Computed values

* C at the Cu/TaN coincidence phase boundary, (111) plane of Cu against the N-terminated (0001) plane of WC-type TaN, most stable interstitial site, one solute atom per 0.66 nm², matched at 4:3 surface cells, rotated by 30°, TaN strained by -0.6% and -0.6%: r²SCAN (remark: not checked against measurements; an idealized interface, with no sites tried inside the TaN) E_seg vs. interstitial solute in bulk Cu (E_seg < 0: segregation favored) -0.05 eV
* (Ga + Ta)-doped rutile TiO₂ (8-f.u. cell, Ti sites substituted with 4 Ga and 4 Ta), lowest-energy configuration found, relaxed to zero stress, space group P-421m: GGA-PBEsol (remark: not checked against measurements) calculated bandgap 2.33 eV
* C₂H₄N₃(1+) (solvent: water), singlet, protonated at ring N ×2; ligand, in any protonation state: 1,2,3-triazole: ωB97M-V/SMD//B3LYP-D4 with no outer waters net atomic charge of the most negative donor atom from IAO population analysis -0.12 e, net atomic charge of the most positive H from IAO population analysis 0.411 e
* isolated F⁰–Rh⁰ atom pair, lowest-energy electronic solution found, classical scattering integral over the repulsive part of the pair potential, energy as E_CM: scalar-relativistic LDA (remark: not checked against measurements) diffusion cross-section Q⁽¹⁾ at E = 100 eV 2.73 Å², diffusion cross-section Q⁽¹⁾ at E = 300 eV 1.66 Å², diffusion cross-section Q⁽¹⁾ at E = 1000 eV 0.865 Å², diffusion cross-section Q⁽¹⁾ at E = 3000 eV 0.403 Å²
* gaseous PMe2(NHtBu), name: (tert-butylamino)dimethylphosphine: ωB97X-D3(BJ) central atom–ligand distance d(P–C) 1.834 Å, P–N separation 1.704 Å, C–P–C valence angle 98 °, smallest C–P–N bond angle 99 °, widest C–P–N angle 103 °
* HfO₂:Al (Pca2₁, 6.25% cation-site substitution, 1.56% of O sites vacant for charge balance), (001)-oriented film at -2% biaxial strain, single Hf₃₀Al₂O₆₃ special quasirandom structure: r²SCAN+rVV10 V/N_cation 31.93 Å³, mean polar shift of the anions from ideal fluorite positions 0.259 Å, σ_in-plane, mean (+ tensile, − compressive) -9.6 GPa
* conversion of the ring species cyclo[CH₂CH₂CH₂CH₂CH₂CH₂]* to cyclo[CH₂CH₂CH₂CH₂CH₂CH]* with release of H* onto Ni(111): harmonic transition-state theory on rev-vdW-DF2 (remark: this method missed its lab check on barriers) log10 k_fwd (s⁻¹) at 200 °C 5.8, log10 k_fwd (s⁻¹) at 300 °C 7.0, log10 k_fwd (s⁻¹) at 400 °C 7.8, log10 k_b (s⁻¹ per site, unit coverages) at 300 °C 8.9, log10 of the reactive sticking coefficient at 300 °C -3.1
* surface reaction SiCl* + H* → HCl* + Si* on the Si-terminated CoSi₂(111) surface: r²SCAN+rVV10//rev-vdW-DF2 (remark: the same calculation in rev-vdW-DF2 missed its lab check) E_act vs. separately adsorbed reactants 2.30 eV
* an isolated pair of neutral La and W atoms, lowest electronic state found, head-on collision, by centre-of-mass energy: scalar-relativistic MP2 (remark: not checked against measurements; lacks spin-orbit coupling, which matters here) distance of closest approach at 30 eV 1.484 Å, distance of closest approach at 100 eV 1.242 Å
* hydroxylated (010) face of β-phase Ga₂O₃ with singly coordinated OH at 5.8 nm⁻² and bridging OH at 5.8 nm⁻², band of the O-H stretch of hydrogen-bonded OH bonded to two Ga (the 2nd highest in wavenumber of 4 such; 2 modes per cell), supercell cross-section 1.4 nm²: r²SCAN+rVV10 average length of the stretching bonds 0.990 Å, HB length (H...O) 1.87 Å
* CaF₂ (111) surface, ligand transfer F* + AlCl(CH3)2 → Cl* + AlF(CH3)2, which hands Cl to a top Ca atom (originally bonded to 7 F), 1.52 nm^2 surface supercell: RPBE//r²SCAN+rVV10 (remark: r2SCAN+rVV10 missed its lab check on barriers; a higher saddle may lie on the way; a lower path may exist) intrinsic activation energy (relative to the adsorbed reactant) 0.80 eV, ΔE_TS (relative to the separated reactants) 0.20 eV, reverse barrier from the adsorbed products 1.21 eV, overall barrier including desorption (largest rise from any state to a later one) 0.81 eV
* 4H-silicon carbide, Oᵢ-S_C associate, 4H polytype, charge 0, Cs symmetry, local vibrational mode: the highest of 2: r²SCAN (remark: the structure may be metastable in r2SCAN; may lie within the host's longitudinal optical band) ν_harm 1001 cm⁻¹, ω_harm (¹⁶O→¹⁸O at defect O) 986 cm⁻¹
* an isolated pair of neutral I and Xe atoms, lowest electronic state found, positive if the Xe end is positive: scalar-relativistic r²SCAN dipole moment μ at an interatomic distance of 0.8 Å -0.16 D, dipole moment μ at an interatomic distance of 0.9 Å 0.26 D, dipole moment μ at an interatomic distance of 1 Å 0.45 D, dipole moment μ at an interatomic distance of 1.1 Å 0.71 D, dipole moment μ at an interatomic distance of 1.2 Å 0.88 D, dipole moment μ at an interatomic distance of 1.3 Å 0.93 D
* amorphous InGaZnO4 with 6.9 OH per nm², reaction O-SiH2(NEt2)* + H2O → O-SiH2(OH)* + HNEt2 (co-reactant's ligand exchange; following O-H* + SiH2(NEt2)2 → O-SiH2(NEt2)* + HNEt2; the grafted Si is bonded to one O of the surface), 1.16 nm² cell: transition-state theory on r²SCAN+rVV10 (remark: this method missed its lab check on barriers; a lower path may exist; one patch of a glass that a learned potential made) log rate (base 10, s⁻¹ per free site) with the gas at 1 Torr as the initial state, at 100 °C 0.9, log rate (base 10, s⁻¹ per free site) with the gas at 1 Torr as the initial state, at 200 °C 0.9, log rate (base 10, s⁻¹ per free site) with the gas at 1 Torr as the initial state, at 300 °C 0.9, log rate (base 10, s⁻¹ per free site) with the gas at 1 Torr as the initial state, at 400 °C 0.9, log10(k/s⁻¹) from the adsorbed state at 100 °C 1.3, log10(k/s⁻¹) from the adsorbed state at 200 °C 3.5
* silicon dangling bond backed by two Si and one Ge near the interface of SiO₂ on Si₀.₅Ge₀.₅(001) biaxially strained to Si, 0.8 Å into the Si0.5Ge0.5 from interface 2, total charge 0, reaction: Si• + HF → Si-F + H: r²SCAN (remark: one path at one site in one model; the released atom ends up bonded, not free; only H's modes are counted; not checked against measurements) forward-barrier shift from zero-point motion with hydrogen -0.175 eV, zero-point energy of the transition state minus that of the reactant state, with deuterium -0.124 eV, ΔZPE‡_rev (H) -0.094 eV, ZPE(transition state) − ZPE(final state) for deuterium -0.067 eV, ZPE correction to the reaction energy (H) -0.081 eV, reaction ZPE change, products minus reactants, with D -0.057 eV
* Sb_Ni in NiAl(110) (Al/Ni-terminated, site depth 2.1 Å): BEEF-vdW on rescaled rev-vdW-DF2 geometries (remark: the same calculation in rev-vdW-DF2 missed its lab check on pure metals; metastable, as a structure with a displaced host atom lies over 1 eV lower) Sb_Ni defect formation energy with chemical potentials from gas-phase SbH₃ minus 3/2 H₂ for Sb and the ferromagnetic elemental solid for Ni 1.89 eV, E_segr from a like site at 4.2 Å depth to this site (negative if exothermic) -0.85 eV
* cubic gallium arsenide, point defect H_As, each chemical potential set to the energy per atom of the pure element: HSE (remark: not checked against measurements) formation energy (E_F = E_g/2) 3.38 eV, equilibrium charge state for a mid-gap Fermi level 0.00 e, formation energy (charge +2, Fermi level at VBM) 2.24 eV, formation energy (charge 0, Fermi level at VBM) 3.38 eV, formation energy (charge -2, Fermi level at VBM) 5.55 eV
* bare GaN(10-10) surface, reaction Be (adatom) + Ga (top layer) → Be (top layer) + Ga (adatom) (incorporation of an adatom), periodic surface cell, 1.32 nm²: r²SCAN+rVV10 average Be adatom–substrate bond length 2.28 Å, average Be–substrate bond length for Be incorporated in the top layer 1.69 Å
* tantalum carbide (Fm-3m), boron hopping between interstitial positions, B₂H₆ and H₂ partial pressures of 1 bar each, dilute-solution approximation, compound formation neglected: PBEsol + harmonic transition-state theory on rescaled r²SCAN geometries and vibrations (remark: not checked against measurements) log10 P (permeability in atoms/m/s, T = 100 °C) -41.2, log10 P (permeability in atoms/m/s, T = 400 °C) -10.5, log10 P (permeability in atoms/m/s, T = 800 °C) 3.8
* a 4-atom Pd cluster on Si(111), with one CH3 on each top Si atom, unreacted with the surface: HSE06+D3(BJ)//r²SCAN+rVV10 (remark: the same calculation in r2SCAN+rVV10 missed its lab check; a much lower form may have been missed; rests on an intact structure that is metastable against reacting with the surface; the flat form isn't level) energy of the heaped or upright form less the flat-lying form -1.21 eV
* a-Ga-Zn-O (cation ratio Ga:Zn = 2:1), O atom (bonded to 2 Ga and 2 Zn at 1.90 to 2.16 Å), melt-quench model no. 1, without defects: LAK on r²SCAN geometries (remark: such values missed their lab check; a learned potential made the glass) C_Q (e²qQ/h) of ¹⁷O 4.10 MHz
* HfO₂:Mg (Pca2₁, 3.12% cation-site substitution, 1.56% of O sites vacant for charge balance), (111) epitaxial film, biaxial strain of -2%, alloy modelled by one Hf₃₁MgO₆₃ SQS, spatially uniform switching where the spacer layers turn polar and the polar layers turn into spacers: r²SCAN+rVV10 (remark: this method missed its lab check; real films switch at far lower fields) ideal coercive field from the steepest point of the switching energy profile, forward 13.9 MV/cm, intrinsic coercive field from max. dE/dP along the path, backward switching 9.4 MV/cm
* gaseous GaCl(NMe2)⁺, cation of: chloro(dimethylamido)gallium: ωB97M-V//ωB97X-D3(BJ) ground state multiplicity M 1
* gaseous Ru(CO)5: PBE0-D3(BJ) R(Ru-C), central atom-ligand 1.942 Å, intrinsic atomic orbital partial charge on the central ruthenium 0.52 e, QTAIM charge on the central Ru 0.72 e
* EtOH adsorbed on a free monolayer of WSe2, adsorbed without dissociation, 0.66/nm²: r²SCAN+rVV10 (remark: not checked against measurements) adsorption energy (negative if bound) -0.29 eV
* the reaction CHCHCHCCCO* → CHCHCHCC* + CO* on Ru(10-11): RPBE//rev-vdW-DF2 (remark: not checked against measurements) ΔE of reaction with adsorbates at infinite separation -1.04 eV
* a-In-Ga-O (cation ratio In:Ga = 1:1), O atom (bonded to 3 In and 1 Ga at 1.91 to 2.34 Å), melt-quench model no. 3, without defects: LAK on r²SCAN geometries (remark: such values missed their lab check; a learned potential made the glass) C_Q (e²qQ/h) of ¹⁷O -1.92 MHz
* the aqueous cleavage of the Si-O bond of Si(CH3)(OH)2-OSiH3 (a cluster model of a low-k organosilicate) by H2F3⁻, 3 further explicit waters, etchant at 1 mol/L, associative path: LC-ωPBE-D3(BJ)/SMD//B3LYP-D4 (remark: this method missed its lab check) free energy of the product complex with respect to the isolated reactants at 25 °C 21.5 kJ/mol
* OH-terminated amorphous SiO₂ (4.1 OH nm⁻²), etch step (*O)SiF3 + H2(g) → *OH + SiHF3(g) (H2 breaking the last Si-O back bond; once the site has reacted with 2 HF), surface Si with pre-reaction bonds to F of 1.56, 1.57 and 1.57 Å and to O of 1.60 Å, of which the 1.60 Å one breaks, lateral cell area 1.45 nm²: r²SCAN+rVV10 (remark: one patch of a glass that a learned potential made; one site of one small amorphous model; the surface is metastable, as it has a lower form; charges from the smooth valence density) Bader effective charge of the reacting Si atom at the reaction's saddle point 3.23 e, Bader effective charge of the reacting O atom at the reaction's saddle point -1.54 e
* gaseous Zn(NH2)2, name: diamidozinc: binary-encounter-Bethe (BEB) theory on Hartree-Fock orbitals with an ωB97M-V threshold (remark: not checked against measurements) k_iz (Maxwellian, T_e = 2 eV) 2.6e-16 m³/s, k_iz (Maxwellian, T_e = 3 eV) 1.9e-15 m³/s, k_iz (Maxwellian, T_e = 5 eV) 1.1e-14 m³/s, k_iz (Maxwellian, T_e = 10 eV) 5.4e-14 m³/s
* (0001)-oriented wurtzite AlN between short-circuited tantalum-terminated TaC(111) electrodes, single-domain slab with 8 cation planes, TaC in the NaCl structure strained to fit it, atomically abrupt interfaces: PBEsol on r²SCAN+rVV10 geometries (remark: the same calculation in r2SCAN+rVV10 missed its lab check; includes any change in the interface's bonding) n-type SBH difference between polarization states (away from minus toward the electrode) 0.79 eV
* formation of C₂H₂* and CH* from CHCHCH* on the Ni/Si-terminated (111) facet of NiSi already carrying 13.0 Si adatoms per nm², cell cross-section 1.16 nm^2: harmonic transition-state theory on r²SCAN+rVV10//rev-vdW-DF2 (remark: the same calculation in rev-vdW-DF2 missed its lab check on clean surfaces' barriers) log10 k_fwd (s⁻¹) at 200 °C -5.5, log10 k_fwd (s⁻¹) at 300 °C -2.2, log10 k_fwd (s⁻¹) at 400 °C 0.1, log10 k_b (s⁻¹ per site, unit coverages) at 300 °C -1.2